Within DFT-r2SCAN, Zn on Ni's site in amorphous Ni60Nb40 (mean over sites) (remark: this method missed its lab check; a learned potential made the glass; only 2 sites gave a value; sites were chosen for an easy hop of the host's atom) is found to have a vacancy-mechanism activation energy referenced to Ni self-diffusion, ΔE$_{m}$ − E$_{b}$ with E$_{b}$ positive for attraction of -0.31 eV.